Calculated properties

We ran r2SCAN meta-GGA on O impurity at the coincidence interface of (111)-oriented Cu and (0001)-oriented Ru (one impurity atom per 0.72 nm², near-coincidence match of 13:12 surface cells, in-plane rotation 16.1°, misfit accommodated by straining the ruthenium -2.7% and -2.7%) (remark: not checked against measurements; an idealized interface, with no sites tried inside the Ru) and found that its impurity segregation energy at the preferred site with respect to an interstitial position in bulk Cu (negative = exothermic) is -0.81 eV.

When an O atom (bonded to 1 Ga and 2 Zn; 3.90 Å from the defect) at an O vacancy holding two H (charge +2; as one H on metal and a hydroxyl; the missing O was bonded to 4 In; nearest metals In at 2.3 Å, In at 2.3 Å, In at 2.3 Å, In at 2.6 Å and Ga at 3.6 Å) in low-density a-InGaZnO₄ (ρ = 5.53 g/cm³) is calculated with r2SCAN meta-GGA (remark: such values missed their lab check; a learned potential made the glass), the C_Q(¹⁷O) is 5.38 MHz and the quadrupole asymmetry parameter η is 0.55.

When Pca2₁ HfO₂ (in-plane lattice fixed to the polar phase's (001) plane at +2% biaxial strain, most stable orientation of this phase) is calculated with r²SCAN+rVV10, the cell volume normalized per cation site is 33.86 Å³ and the in-plane film stress, averaged over the two in-plane directions (tensile > 0) is 6.7 GPa.

When one CH4 molecule in phosphosilicate glass (PSG) with P:Si = 1:8 (Si₃₂P₄O₇₄ model) (saddle-point configuration at one amorphous cell's bottleneck, nearest atom 2.08 Å from the bottleneck center in the gas-free matrix, minimum penetrant–matrix distance H–O 2.08 Å) is calculated with r²SCAN+rVV10 (remark: the glass is a bond-switching model), the net charge of the molecule from Bader analysis is 0.01 e, the longest intramolecular bond length is 1.093 Å, the largest shift in position of a host atom is 0.73 Å and the strain energy E_strain of the host glass is 0.64 eV.

When the gas-phase dissociative ionization e⁻ + HfCl2Br2 → HfClBr2⁺ + Cl + 2 e⁻ is calculated with PBE0-D3(BJ)//ωB97X-D3(BJ) (remark: not checked against measurements), the reaction threshold energy from thermochemistry at 0 K is 12.79 eV.

When the splitting of adsorbed SiClCH₃ into adsorbed SiCH₃ and one chlorine adatom on the silicon-terminated (210) face of TiSi (axis lengths b < c < a) is calculated with harmonic transition-state theory on optB88-vdW//rev-vdW-DF2 (remark: the same calculation in rev-vdW-DF2 missed its lab check on barriers), the decadic logarithm of the forward rate coefficient in s⁻¹ at 200 °C is 10.4, the decadic logarithm of the forward rate coefficient in s⁻¹ at 300 °C is 10.8, the decadic logarithm of the forward rate coefficient in s⁻¹ at 400 °C is 11.1 and the log10 of the backward rate constant in site⁻¹ s⁻¹ at 300 °C and unit coverages is 12.1.

We ran binary-encounter-Bethe (BEB) theory on Hartree-Fock orbitals with an ωB97M-V threshold on gaseous SiF2(NH2) (name: amidodifluorosilicon) (remark: not checked against measurements) and found that its total electron ionization cross section at 10 eV is 0.111 Å², its total electron ionization cross section at 12 eV is 0.294 Å², its total electron ionization cross section at 15 eV is 0.695 Å², its total electron ionization cross section at 20 eV is 1.54 Å², its total electron ionization cross section at 30 eV is 3.61 Å² and its total electron ionization cross section at 50 eV is 5.69 Å².

We ran scalar-relativistic Hartree-Fock on a free pair of neutral gold and thallium atoms (lowest state found, impact parameter b = 0, vs. Ecm) (remark: not checked against measurements; lacks spin-orbit coupling, which matters here) and found that its r_min(E = 1 eV) is 2.189 Å, its r_min(E = 3 eV) is 2.063 Å, its r_min(E = 10 eV) is 1.852 Å, its r_min(E = 30 eV) is 1.612 Å and its r_min(E = 100 eV) is 1.326 Å.

We ran r²SCAN ΔSCF on r²SCAN+rVV10 geometries on a Si atom (in H6NSi3; bonded to 2 H and N, and to Mo of the surface) of reacted trisilylamine (split into H6NSi3 (on Mo and O) and 3 × H (on Mo)) on O(2×1)/Mo(110) with threefold-hollow adsorption at θ_O = 0.5 (coverage = 0.89/nm2) (remark: its lab check passed, but had no case like this; other products may be lower) and found that its Si 2p3/2 binding energy (referenced to the Fermi level, calibrated to one measured line) is 99.88 eV.

We ran transition-state theory on r²SCAN+rVV10 on the reaction [C5H6O2]H* + Hf(NEtMe)4 → [C5H6O2]Hf(NEtMe)3* + HNEtMe (Hf(NEtMe)4 = tetrakis(ethylmethylamido)hafnium) at a full inhibitor layer of acetylacetone (enol) (bound by Hacac → C5H7O2* + ½ H2; 2.5 per nm²) on bare Ru(0001) surface (1.57 nm² surface unit cell, gas-phase pressure of 10 Pa) (remark: not checked against measurements; the top may be a constrained point on the way into the layer; with estimated vibrations) and found that its Ea(from adsorbed state, 250 °C) in the Arrhenius rate law is 0.55 eV, its base-10 logarithm of the Arrhenius A factor for reaction from the adsorbed precursor state in s⁻¹ at 250 °C is 9.7, its log10 of the rate constant from the adsorbed state in s⁻¹ at 250 °C is 4.4, its log10(k_−1/s⁻¹) for the reverse step at 250 °C is 1.8 and its log10 of the fraction of impinging molecules that react at 250 °C is -6.0.

When a surface O atom (bonded to H and Al, and to Sn of the adsorbate; donating an H bond to O; 0.7 Å above the adsorbate-free surface's top heavy atom) beside intact adsorbed SnF4 on hydroxylated α-Al2O3(0001), with 15.3 bridging OH per nm² (coverage 0.73 per nm²) is calculated with HSE06 ΔSCF on r²SCAN+rVV10 geometries (remark: its lab check passed, but had no case like this; at best metastable, as a reacted form is lower; a bond of the surface opens), the EB(O 1s) (adsorbate-free surface E_vac = 0, calibrated to one experimental line) is 535.87 eV and the binding energy offset of the oxygen 1s photoemission peak from the substrate's own peak is 1.71 eV.

When the reaction Mo(C6H6)2 → Mo(C6H6)* + C6H6 on Si(100) (2×1) reconstructed surface with every dimer atom capped by one H (surface cell area 1.18 nm²) is calculated with optB88-vdW//r²SCAN+rVV10 (remark: r2SCAN+rVV10 missed its lab check on barriers; a lower path may exist; other bonds change too; the saddle covers only part of the step), the transition-state energy relative to the adsorbed state is 1.57 eV.

We ran r²SCAN-D4/SMD//B3LYP-D4 on the aqueous cleavage of the Si-Cl bond of Si(OSiH3)2(OH)-Cl (a cluster model of SiO2 with leftover Cl) by F⁻ (3 extra explicit H2O, [etchant] = 1 M, associative pathway) (remark: this method missed its lab check) and found that its Gibbs free energy of the reactant complex relative to the separated reactants at 25 °C is 12.4 kJ/mol, its ΔG_TS1 relative to the sum of the isolated reactants (Si–F bond making, T = 25 °C) is 21.9 kJ/mol, its G(adduct intermediate) − G(separated reactants) at 25 °C is -10.9 kJ/mol, its Gibbs free energy of TS2 (Si–Cl bond cleavage) relative to the separated reactants at 25 °C is -7.3 kJ/mol and its ΔGPC relative to isolated reactants (T = 25 °C) is -56.1 kJ/mol.

We ran rev-vdW-DF2 on r²SCAN+rVV10 geometries on one N2 molecule in amorphous phase of Al₂SiO₅ (at the minimum-energy site of one simulation cell, centre 2.6 Å from the closest atom of the guest-free glass, closest contact N···O = 2.67 Å) (remark: not checked against measurements; a learned potential made the glass) and found that its gas insertion energy E_ins (w.r.t. the free gas, negative for binding) is 0.20 eV.

We ran r²SCAN+rVV10 on rev-vdW-DF2 geometries on an ordered monolayer of the alcohol C18H38O (R-OH → RO* + ½ H2, R = octadecyl) on pristine Cu(111) (grafting density 4.55 molecules/nm², 1 per simulation cell) (remark: this kind of calculation missed its lab check; such changes were mostly too negative) and found that its work-function modification Δϕ due to the coating is -1.67 eV.

We ran PBE0-D3(BJ)/SMD//B3LYP-D4 with no outer waters on the aqueous conversion of [Co(NH2OH)(OH)(H2O)4]⁺ (octahedral, quartet, ligand bound by 1 amine N, protonated at O on N) to [Co(NH2OH)(OH)(H2O)3]⁺ (trigonal bipyramidal, quartet, ligand bound by 1 amine N, protonated at O on N) (balanced by liquid water; ligand, in any protonation state: hydroxylamine) (remark: not checked against measurements) and found that its Gibbs energy change under standard-state conditions at 25 °C is 10.2 kJ/mol.

We ran r2SCAN meta-GGA on an In atom (bonded to 5 O at 2.08 to 2.28 Å) in amorphous 5:1:6 indium-gallium-zinc oxide (defect-free, melt-quenched sample 3) (remark: such values missed their lab check, which had only other elements; a learned potential made the glass) and found that its ¹¹⁵In NQCC (C_Q) is -269 MHz and its quadrupole asymmetry parameter η is 0.84.

When the (110) face of molybdenum silicide MoSi₂ (C11b structure, unreconstructed) is calculated with DFT (PBEsol) (remark: not checked against measurements), the E_surf is 2.4 J/m^2.

We ran RPBE//r²SCAN+rVV10 on the reaction MoCp2H2 → MoH2(C5H5)* + C5H5* (MoCp2H2 = bis(cyclopentadienyl)dihydridomolybdenum) on bare C54-TiSi2(001) (1.57 nm² cell) (remark: not checked against measurements; other bonds change too; the slab has a lower form) and found that its E(adsorbed products) − E(separated reactants) is -1.80 eV.

When a fluorine adatom on aluminum (111) is calculated with DFT (PBEsol) (remark: not checked against measurements), the atomic adsorption energy with respect to the isolated atom (negative means binding) is -5.425 eV.

We ran transition-state theory on HSE06-D3(BJ)//r²SCAN+rVV10 on the reaction SiCl2(g) + Cl* → SiCl3* (insertion in a surface bond) at a surface Ge atom on Cl/Ge(111) (1.25 nm² supercell) (remark: not checked against measurements) and found that its common logarithm of the barrier-crossing frequency per free site, in s⁻¹, from the gas at 1 Torr and 300 °C is -0.4, its common logarithm of the barrier-crossing frequency per free site, in s⁻¹, from the gas at 1 Torr and 400 °C is -0.2, its common logarithm of the barrier-crossing frequency per free site, in s⁻¹, from the gas at 1 Torr and 500 °C is -0.1, its log₁₀ of the first-order rate constant for reaction from the adsorbed state, in s⁻¹, at 300 °C is 7.5, its log₁₀ of the first-order rate constant for reaction from the adsorbed state, in s⁻¹, at 400 °C is 8.0 and its log₁₀ of the first-order rate constant for reaction from the adsorbed state, in s⁻¹, at 500 °C is 8.4.

We ran LAK + Landauer transport on the Σ61 (954)[-111] symmetric tilt grain boundary in fcc Rh (remark: the same calculation in r2SCAN missed its lab check) and found that its resistance–area product (RA) is 0.385 fΩ m², its mean electron reflectivity is 47.3 % and its Landauer conductance per unit area is 1.227 ×10¹⁵ S/m².

We ran ωB97M-V/SMD//B3LYP-D4 on the first transition state in the aqueous cleavage of the Ti-O bond of Ti(OH)3-OTi(OH)3 (a cluster model of TiO2) by HF2⁻ with NH4⁺ (3 further explicit waters, etchant at 1 mol/L, its parts already together, a path on which the metal first binds the new group; at this point: Ti-F forms) and found that its Ti–O(leaving group) Wiberg bond index is 0.88, its IAO partial charge of the central Ti is 1.50 e, its charge of the departing O atom in the intrinsic atomic orbital basis is -0.77 e and its Wiberg bond index of the forming Ti–F bond is 0.08.

We ran r2SCAN meta-GGA on chlorine diffusing interstitially in intermetallic CoAl [Pm-3m, #221] (remark: not checked against measurements; run without spin, though r2SCAN would give the crystal moments; the small cell strains the interstitial, raising its energy; the small cell strains the saddle, raising its energy) and found that its migration barrier for 3D diffusion without ZPE correction is 0.31 eV and its zero-point-corrected energy barrier to three-dimensional migration is 0.29 eV.